First-principles data

methyl-terminated amorphous SiO2 with residual OH (2.8 Si-CH3 and 1.4 OH per nm²), a model of SiOCH, reaction O-H* + SiMe2Cl2 → O-SiMe2Cl* + HCl (SiMe2Cl2 = dichlorodimethylsilane), 1.45 nm² supercell, gas pressure 10 Pa / transition-state theory on r2SCAN+rVV10 (remark: not checked against measurements; one patch of a glass that a learned potential made; the slab may have a lower form) / Arrhenius activation energy for product desorption into the gas phase at 250 °C 0.23 eV / log10 of the prefactor of desorption of the gaseous product in s⁻¹ at 250 °C 14.6 / common logarithm of k_des in s⁻¹ for the volatile product at 250 °C 12.4
a-Si3N4 with 4.3 F/nm² and 4.3 NH/nm², reaction N-H* + HfCp(NMe2)3 → N-Hf(C5H5)(NMe2)2* + HNMe2 (HfCp(NMe2)3 = (cyclopentadienyl)tris(dimethylamido)hafnium), 1.16 nm² supercell, gas pressure 10 Pa / transition-state theory on ωB97M-V//r2SCAN+rVV10 (remark: not checked against measurements; its edge-sharing tetrahedra may be unusually reactive; one patch of a glass that a learned potential made; other bonds change too; the slab has a lower form) / Arrhenius activation energy for product desorption into the gas phase at 250 °C 0.85 eV / common logarithm of k_des in s⁻¹ for the volatile product at 250 °C 11.6